DFT results

At the GFN1-xTB (tight binding) level, white tin (elemental tin) shows an E − E(diamond structure) of -642.4 meV/atom.